According to r2SCAN meta-GGA, GaAlNAs (P3m1, #156) has an average DOS within approximately ±0.4 eV of the Fermi level of 0.076 states/eV per atom.
According to DFT (PBEsol), ZrSiC2(11-20) surface (P63mc, #186) (t_film = 8.4 Å) has an average distance from each atom to its closest neighbor of 1.908 Å, an extent of the slab's atomic coordinates along the surface normal of 7.037 Å and a smallest interatomic separation of 1.782 Å.
According to DFT (PBE), the (100) surface of TiMoN (I-4m2) (4.2 Å film) has an average DOS within approximately ±0.2 eV of the Fermi level of 0.695 states/eV per atom.
According to PBE+D3(BJ), a sheet of AgAlCl4 (C2/m) (4 layers) has an E_vac − E_CBM of 3.54 eV.
At the DFT (PBEsol) level, ZnSn3Te4 (Pm-3m, #221) shows a ρ_calc of 6.657 g/cm^3, an average distance from each atom to its closest neighbor of 3.074 Å, a lattice parameter a of 6.149 Å, an average distance from Sn to its 6 nearest neighbors of 3.074 Å and an average distance from Zn to its 6 nearest neighbors of 3.074 Å.
According to PBE0, a neutral lithium antisite on the niobium site in Li2TaNbO6 (R3, #146) (40-atom simulation cell) has a calculated largest energy gap near the Fermi level of 4.501 eV and a calculated highest occupied to lowest unoccupied eigenvalue gap of 0.869 eV.
At the DFT (PBEsol) level, a neutral tellurium antisite on the silver site in KAgTe (P4/nmm, #129) (24-atom simulation cell) (remark: doubtful) shows a total spin magnetic moment of the cell of 0.326 μ_B and a maximum local spin moment of 0.060 μ_B.
According to HSE06@PBE, In3P2As(11-20) surface (P3m1, #156) (t_film = 6.2 Å) has an E_vac − E_VBM of 5.46 eV.
At the DFT-LDA level, Cu(110) surface (t_film = 13.9 Å) (remark: doubtful: it includes the strain energy of another functional's geometry) shows a surface energy per unit area of 2.08 J/m^2. Measurements on Cu (Fm-3m) find a mean surface energy of 1.725 J/m².
According to DFT (PBE), the neutral carbon vacancy (site 2 of 3) in Zr4WC5 (R-3m, #166) (relative to the pure elements, supercell of 30 atoms) has a formation energy E_f of 1.02 eV.
At the SevenNet-l3i5 (machine-learned potential) level, B1 ScN(001) surface (t_film = 4.5 Å) shows a surface energy per unit area of 1.01 J/m^2.
According to DFT (PBE), Al12P10SbAs (Amm2, #38) has a volume per atom of 21.7 Å³ per atom.